Calculated properties

formula  system  method  remark  result
gaseous [GaH3]2  name: gallium trihydride dimer  binary-encounter-Bethe (BEB) theory on G0W0 levels//ωB97X-D3(BJ)  this method missed its lab check  peak total electron-impact ionization cross section 8.67 Å²
gaseous SbBr  name: antimony monobromide  binary-encounter-Bethe (BEB) theory on G0W0 levels//ωB97X-D3(BJ)  this method missed its lab check  peak total electron-impact ionization cross section 9.67 Å²
gaseous MoOCl3  name: trichlorooxomolybdenum  binary-encounter-Bethe (BEB) theory on G0W0 levels//ωB97X-D3(BJ)  not checked against measurements  peak total electron-impact ionization cross section 15.7 Å²; electron energy at the peak of the ionization cross section 74 eV
gaseous ReO2Cl  name: chlorodioxorhenium  binary-encounter-Bethe (BEB) theory on G0W0 levels//ωB97X-D3(BJ)  not checked against measurements  peak total electron-impact ionization cross section 10.7 Å²; electron energy at the peak of the ionization cross section 83 eV
gaseous FeO  name: iron monoxide  binary-encounter-Bethe (BEB) theory on G0W0 levels//ωB97X-D3(BJ)  not checked against measurements  peak total electron-impact ionization cross section 6.36 Å²; electron energy at the peak of the ionization cross section 94 eV
gaseous LuCl2  name: lutetium dichloride  binary-encounter-Bethe (BEB) theory on G0W0 levels//ωB97X-D3(BJ)  not checked against measurements  peak total electron-impact ionization cross section 11.6 Å²; electron energy at the peak of the ionization cross section 70 eV
gaseous PCl5  name: phosphorus pentachloride  binary-encounter-Bethe (BEB) theory on Hartree-Fock orbitals with an ωB97M-V threshold  this method missed its lab check  peak total electron-impact ionization cross section 17.7 Å²
gaseous BH(NH3)  name: amminehydridoboron  binary-encounter-Bethe (BEB) theory on G0W0 levels//ωB97X-D3(BJ)  this method missed its lab check; a ground state's spin is unsure  peak total electron-impact ionization cross section 7.09 Å²
gaseous FeCl2(CO)3  name: tricarbonyldichloroiron  binary-encounter-Bethe (BEB) theory on G0W0 levels//ωB97X-D3(BJ)  not checked against measurements; a ground state's spin is unsure  peak total electron-impact ionization cross section 18.9 Å²; electron energy at the peak of the ionization cross section 85 eV
gaseous BOBr  name: bromooxoboron  binary-encounter-Bethe (BEB) theory on G0W0 levels//ωB97X-D3(BJ)  this method missed its lab check  peak total electron-impact ionization cross section 6.61 Å²
gaseous Al(OH)  name: hydroxoaluminium  binary-encounter-Bethe (BEB) theory on Hartree-Fock orbitals with an ωB97M-V threshold  this method missed its lab check  peak total electron-impact ionization cross section 5.10 Å²
gaseous AsCl2(SMe)  name: dichloro(methanethiolato)arsine  binary-encounter-Bethe (BEB) theory on G0W0 levels//ωB97X-D3(BJ)  this method missed its lab check  peak total electron-impact ionization cross section 17.8 Å²
gaseous Ru(C6H6)(chd)  name: (benzene)(1,3-cyclohexadiene)ruthenium  binary-encounter-Bethe (BEB) theory on G0W0 levels//ωB97X-D3(BJ)  not checked against measurements  peak total electron-impact ionization cross section 39.3 Å²; electron energy at the peak of the ionization cross section 70 eV
gaseous ZnMe(NHtBu)  name: (tert-butylamido)(methyl)zinc  binary-encounter-Bethe (BEB) theory on G0W0 levels//ωB97X-D3(BJ)  this method missed its lab check  peak total electron-impact ionization cross section 20.4 Å²
gaseous VI  name: vanadium monoiodide  binary-encounter-Bethe (BEB) theory on Hartree-Fock orbitals with an ωB97M-V threshold  not checked against measurements; its ionization threshold is unsure  peak total electron-impact ionization cross section 11.5 Å²
gaseous Zr(CH2Ph)Cl3  name: (benzyl)trichlorozirconium  binary-encounter-Bethe (BEB) theory on G0W0 levels//ωB97X-D3(BJ)  not checked against measurements  peak total electron-impact ionization cross section 31.3 Å²; electron energy at the peak of the ionization cross section 70 eV